According to SevenNet-l3i5+D3(BJ) (machine-learned potential), hexagonal ordered InGa0.5Al0.5O3 [P-6m2, No. 187] has a shear modulus (Hill average) of 77.41 GPa, a Young's modulus (Hill average) of 202.8 GPa, an elastic constant C11 of 267.4 GPa, an elastic constant C12 of 146.2 GPa, an elastic constant C13 of 123.3 GPa and an elastic constant C33 of 277.4 GPa.